DFT results

Calculations on BaCdTiSe4 (space group P4/nbm) (on the lattice of BaZnTiSe4) with AK13 yield a theoretical direct band gap of 2.087 eV.

Calculations on MgYCo4 (space group F-43m) with PET-OMat-S (machine-learned potential) yield a lowest zone-center optical phonon frequency (negative if imaginary) of 124.7 cm-1.

Calculations on Au2Te2Se (space group C2/m) with optB88-vdW yield a θD from the mean sound velocity of 183.4 K.

Calculations on Cs2Ag2Si3C (space group Pmm2) with r²SCAN yield an average Si nearest-neighbor distance of 1.926 Å.

With PBEsol, we obtain for Rb2ZnCl4 (space group I4/mmm) (remark: without LO-TO splitting) a highest Γ-point phonon frequency of 220 cm-1.

With LDA (VWN), we obtain for Nb2Au3 (space group Fmmm) a density of electronic states g(E) within roughly 0.4 eV on either side of the Fermi level of 0.745 states/eV per atom.

Calculations on KScPo2 (space group P6_3/mmc) with vdW-DF-C09 (remark: without LO-TO splitting) yield a highest Γ-point phonon frequency of 228 cm-1.

Calculations on Hg4Se3S (space group Amm2) (at 4 GPa) with MACE-MPA-0 (machine-learned potential) (remark: without LO-TO splitting) yield a highest Γ-point phonon frequency of 255 cm-1.

Calculations on Be5Cu (space group F-43m) with MACE-MPA-0 (machine-learned potential) yield a cell volume per atom of 8.3 Å³/atom.

With OFR2, we obtain for Ca2AuMg (space group P4/mmm) a density of electronic states g(E) within roughly 0.2 eV on either side of the Fermi level of 0.794 states/eV per atom and a mean Fermi velocity ⟨vF⟩ of 4.906 10⁵ m/s.

With LDA, we obtain for Mg3HgO4 (space group Pmmm) a lowest zone-center optical phonon frequency (negative if imaginary) of -87.36 cm-1.

With AFQMC, we obtain for CuBiS2 (space group R-3m) an E_coh of 3.325 eV/atom.

With r²SCAN, we obtain for La6Cd3In (space group Pmm2) a cell volume per atom of 31.9 Å³/atom.

With LDA, we obtain for Sc4In3N7 (space group Immm) (remark: doubtful: it includes the strain energy of another functional's geometry) a ΔEf of -1.34 eV/atom.

With AM05, we obtain for Fe2Co (space group I4/mmm) (at 12 GPa) a density of electronic states g(E) within roughly 0.2 eV on either side of the Fermi level of 0.627 states/eV per atom, a mean Fermi velocity ⟨vF⟩ of 4.171 10⁵ m/s, a spin polarization near EF of -36.68 % and a largest local magnetic moment (spin contribution) of 2.496 μB.

Calculations on Ta2Ti3Ni (space group R-3m) with PBEsol yield an incompressibility of 164 GPa.

With HSE06, we obtain for Ga4SnO8 (space group C2/m) a theoretical direct band gap of 4.078 eV.

Calculations on Mo2SSe2Te (space group Pm) with r²SCAN (remark: doubtful) yield an electron effective mass m* of 0.65 m_0.

With r²SCAN, we obtain for CdHg2SeTe2 (space group P3m1) (remark: doubtful: two programs disagree under PBEsol) a mean κ_lat (T = 300 K) of 0.835 W/(m K), a κph(300 K) perpendicular to the c axis of 0.848 W/(m K), a c-axis lattice thermal conductivity at 300 K of 0.810 W/(m K) and an average κL at 300 K (isotopically pure) of 0.838 W/(m K).

Calculations on Ti3CuB4 (space group Pmmm) with r2SCAN-L (remark: doubtful: it includes the strain energy of another functional's geometry) yield a ΔEf of -0.80 eV/atom.

With rVV10, we obtain for HfVI6 (space group P-31m) (remark: not the ground state) a lowest zone-center optical phonon frequency (negative if imaginary) of 42.35 cm-1.

With PET-MAD-S 1.6 (machine-learned potential), we obtain for TaMo2 (space group Fd-3m) a longitudinal wave speed cL in a polycrystal of 5.328 km/s, an aggregate shear-wave velocity VS of 2.851 km/s and a θD from the mean sound velocity of 372.2 K.

With PET-OMAD-S+D3(BJ) (machine-learned potential), we obtain for rutile SnO2 (space group P42/mnm) (+3% biaxial strain in the (100) plane, other dimensions held) a lowest zone-center optical phonon frequency (negative if imaginary) of 137.6 cm-1.

With r²SCAN, we obtain for Zn5SeTe4 (space group I-4m2) a ΔEf of -0.61 eV/atom.